Within r2SCAN with a full core hole, an O atom (neighbours Ga at 1.84 Å (which has 4 O), Ga at 1.96 Å (5 O), In at 2.11 Å (5 O); 2.43 Å from the defect) at an O vacancy (charge +2; the missing O was bonded to 1 In, 1 Ga and 1 Zn; nearest metals In at 2.5 Å, Zn at 2.7 Å, Ga at 2.8 Å, Zn at 3.0 Å and In at 3.1 Å) in low-density a-InGaZnO4 (ρ = 5.24 g/cm³) (smeared by 1 eV, energy axis anchored to the peak position measured for ZnO) (remark: not checked against measurements; a learned potential made the glass) is found to have an oxygen K-edge photoabsorption cross section at peak 1 of 4 of 1.17 Mb, an O K-edge XAS peak cross-section (peak 2 of 4) of 0.93 Mb, an O K-edge absorption cross section at the 3rd of 4 peaks of 0.40 Mb and a σ_peak (O K-edge, peak 4 of 4) of 0.41 Mb.